First-principles data

isolated Cu adatom on Ru(0001) with 25% Zr in the top layer
functional: r2SCAN+rVV10
remark: not checked against measurements; the added element's arrangement is assumed
hopping diffusion barrier in the easiest direction: 0.694 eV

a single Cu adatom on Cu(110) under 3% of biaxial tension
functional: DFT (PBEsol)
remark: not checked against measurements
hopping diffusion barrier in the easiest direction: 0.280 eV
hopping diffusion barrier in the second easiest direction: 1.288 eV
barrier for exchange with a surface atom: 0.405 eV

isolated Mo adatom on 2 ML of pseudomorphic Ag on W(110)
functional: r2SCAN+rVV10
remark: not checked against measurements; a lower site may have been missed; the added element's arrangement is assumed
hopping diffusion barrier in the easiest direction: 0.219 eV
barrier for exchange with a surface atom: 0.842 eV

a single Ta adatom on Co(0001)
functional: r2SCAN+rVV10
remark: this method missed its lab check on barriers
hopping diffusion barrier in the easiest direction: 0.237 eV

isolated Cu adatom on Mo(110) under 3% biaxial compressive strain
functional: DFT (PBEsol)
remark: not checked against measurements
hopping diffusion barrier in the easiest direction: 0.253 eV